formula; symmetry; functional; result
Sr2Sb2O2Te3; C2/m, No. 12; r²SCAN+rVV10; "modulus of the antimony nuclear quadrupole coupling e²Qq/h 147 MHz; maximum antimony nuclear quadrupole resonance (NQR) frequency 43.2 MHz; electric field gradient (EFG) Vzz at oxygen nuclei 8.66 ×10²¹ V/m²; EFG asymmetry parameter η at the O site 0.03; modulus of the oxygen nuclear quadrupole coupling e²Qq/h 5.36 MHz; maximum oxygen nuclear quadrupole resonance (NQR) frequency 1.61 MHz"
Nb2W3Mo2; R-3m; r2SCAN; "modulus of the molybdenum nuclear quadrupole coupling e²Qq/h 0.153 MHz; maximum molybdenum nuclear quadrupole resonance (NQR) frequency 0.046 MHz"
CsRb2PuI8; P2/m, No. 10; r²SCAN+U; "modulus of the rubidium nuclear quadrupole coupling e²Qq/h 3.71 MHz; maximum rubidium nuclear quadrupole resonance (NQR) frequency 2.12 MHz"
Na3ZrV2Se6; C2/m, No. 12; r2SCAN; "modulus of the vanadium nuclear quadrupole coupling e²Qq/h 5.71 MHz; maximum vanadium nuclear quadrupole resonance (NQR) frequency 1.17 MHz"
Rb2Sc2PaSe6; C2/m; r²SCAN+rVV10; "modulus of the scandium nuclear quadrupole coupling e²Qq/h 0.938 MHz; maximum scandium nuclear quadrupole resonance (NQR) frequency 0.197 MHz"
Na2MgGeSe4; I-42m, No. 121; r2SCAN; "modulus of the magnesium nuclear quadrupole coupling e²Qq/h 4.71 MHz; maximum magnesium nuclear quadrupole resonance (NQR) frequency 1.41 MHz; electric field gradient (EFG) Vzz at germanium nuclei -0.84 ×10²¹ V/m²; EFG asymmetry parameter η at the Ge site 0.00; modulus of the germanium nuclear quadrupole coupling e²Qq/h 4.00 MHz; maximum germanium nuclear quadrupole resonance (NQR) frequency 0.666 MHz"
Ni2BiS; I-42d, No. 122; r2SCAN; "modulus of the bismuth nuclear quadrupole coupling e²Qq/h 494 MHz; maximum bismuth nuclear quadrupole resonance (NQR) frequency 82.3 MHz; electric field gradient (EFG) Vzz at sulfur nuclei -3.01 ×10²¹ V/m²; EFG asymmetry parameter η at the S site 0.00; modulus of the sulfur nuclear quadrupole coupling e²Qq/h 5.04 MHz; maximum sulfur nuclear quadrupole resonance (NQR) frequency 2.52 MHz"
SrMgIn2; P4/mmm; r2SCAN; "modulus of the magnesium nuclear quadrupole coupling e²Qq/h 0.997 MHz; maximum magnesium nuclear quadrupole resonance (NQR) frequency 0.299 MHz; electric field gradient (EFG) Vzz at indium nuclei -7.46 ×10²¹ V/m²; EFG asymmetry parameter η at the In site 0.00; modulus of the indium nuclear quadrupole coupling e²Qq/h 139 MHz; maximum indium nuclear quadrupole resonance (NQR) frequency 23.2 MHz"
ScZrSe2; Imm2, No. 44; r2SCAN; "modulus of the zirconium nuclear quadrupole coupling e²Qq/h 13.2 MHz; maximum zirconium nuclear quadrupole resonance (NQR) frequency 3.94 MHz"
Co2NiPdN; P4/mmm; r2SCAN; "modulus of the nickel nuclear quadrupole coupling e²Qq/h 5.16 MHz; maximum nickel nuclear quadrupole resonance (NQR) frequency 2.58 MHz; electric field gradient (EFG) Vzz at nitrogen nuclei 1.01 ×10²¹ V/m²; EFG asymmetry parameter η at the N site 0.00; modulus of the nitrogen nuclear quadrupole coupling e²Qq/h 0.499 MHz; maximum nitrogen nuclear quadrupole resonance (NQR) frequency 0.374 MHz"
CaNi4As3; P4/mmm, No. 123; r2SCAN; "modulus of the nickel nuclear quadrupole coupling e²Qq/h 8.55 MHz; maximum nickel nuclear quadrupole resonance (NQR) frequency 4.38 MHz"
SrMn(SeO3)2; P21/c, No. 14; r²SCAN+U; "modulus of the manganese nuclear quadrupole coupling e²Qq/h 27.3 MHz; maximum manganese nuclear quadrupole resonance (NQR) frequency 8.07 MHz"
GdCuPb; P63mc; r2SCAN; "modulus of the copper nuclear quadrupole coupling e²Qq/h 1.11 MHz; maximum copper nuclear quadrupole resonance (NQR) frequency 0.569 MHz; electric field gradient (EFG) Vzz at lead nuclei 16.5 ×10²¹ V/m²; EFG asymmetry parameter η at the Pb site 0.02"
CuAl2Se4; P-42m, No. 111; r2SCAN; "modulus of the aluminum nuclear quadrupole coupling e²Qq/h 0.916 MHz; maximum aluminum nuclear quadrupole resonance (NQR) frequency 0.262 MHz; electric field gradient (EFG) Vzz at selenium nuclei -8.62 ×10²¹ V/m²; EFG asymmetry parameter η at the Se site 0.26"
CaCr(PO4)2; P-3, No. 147; r²SCAN+U; "modulus of the chromium nuclear quadrupole coupling e²Qq/h 28.7 MHz; maximum chromium nuclear quadrupole resonance (NQR) frequency 14.3 MHz; electric field gradient (EFG) Vzz at phosphorus nuclei -2.91 ×10²¹ V/m²; EFG asymmetry parameter η at the P site 0.00"
La2ZnIn; P4/mmm, No. 123; r2SCAN; "modulus of the zinc nuclear quadrupole coupling e²Qq/h 5.92 MHz; maximum zinc nuclear quadrupole resonance (NQR) frequency 1.78 MHz; electric field gradient (EFG) Vzz at indium nuclei -6.15 ×10²¹ V/m²; EFG asymmetry parameter η at the In site 0.00; modulus of the indium nuclear quadrupole coupling e²Qq/h 115 MHz; maximum indium nuclear quadrupole resonance (NQR) frequency 19.1 MHz"
Bi2MgS4; R-3m; r²SCAN+rVV10; "modulus of the bismuth nuclear quadrupole coupling e²Qq/h 21.1 MHz; maximum bismuth nuclear quadrupole resonance (NQR) frequency 3.52 MHz"
Ca2NiPtZn; Imm2, No. 44; r2SCAN; "modulus of the nickel nuclear quadrupole coupling e²Qq/h 19.5 MHz; maximum nickel nuclear quadrupole resonance (NQR) frequency 10.2 MHz; electric field gradient (EFG) Vzz at zinc nuclei 8.03 ×10²¹ V/m²; EFG asymmetry parameter η at the Zn site 0.71; modulus of the zinc nuclear quadrupole coupling e²Qq/h 23.7 MHz; maximum zinc nuclear quadrupole resonance (NQR) frequency 6.58 MHz"
CoZn4; I4/m; r2SCAN; "modulus of the zinc nuclear quadrupole coupling e²Qq/h 10.5 MHz; maximum zinc nuclear quadrupole resonance (NQR) frequency 2.83 MHz"
CaPdAgGe2; I-4m2, No. 119; r2SCAN; "modulus of the germanium nuclear quadrupole coupling e²Qq/h 17.1 MHz; maximum germanium nuclear quadrupole resonance (NQR) frequency 2.86 MHz"
germanium dichloride; C2/c, No. 15; r²SCAN+rVV10; "modulus of the chlorine nuclear quadrupole coupling e²Qq/h 25.5 MHz; maximum chlorine nuclear quadrupole resonance (NQR) frequency 14.3 MHz"
CaNiRhGa2; I-4m2, No. 119; r2SCAN; "modulus of the gallium nuclear quadrupole coupling e²Qq/h 11.5 MHz; maximum gallium nuclear quadrupole resonance (NQR) frequency 5.76 MHz"
Ba4AsS2; Cmcm, No. 63; r²SCAN+rVV10; "modulus of the sulfur nuclear quadrupole coupling e²Qq/h 0.389 MHz; maximum sulfur nuclear quadrupole resonance (NQR) frequency 0.224 MHz"
LaYNiCu; Amm2, No. 38; r2SCAN; "modulus of the copper nuclear quadrupole coupling e²Qq/h 29.1 MHz; maximum copper nuclear quadrupole resonance (NQR) frequency 14.6 MHz"